Computed values

1. thermal ALD of Ru on Ru(0001) from Ru(tmm)(CO)3, then CH3CH2OH, doses: 10 Pa for 2 s then 100 Pa for 10 s, with 5 s purges, tmm: trimethylenemethane: a mean-field microkinetic model on r2SCAN+rVV10//rev-vdW-DF2 (worse than guessing on published processes) (remark: this model missed its lab check; the model has no sink for the precursor's carbon, so any that stays limits growth; unlimited, CVD-like growth from an endless supply of gas, with solid C favoured; the precursor alone deposits more if its residues can form a compound) net Ru growth per cycle (400 °C) 0.18 atoms/nm²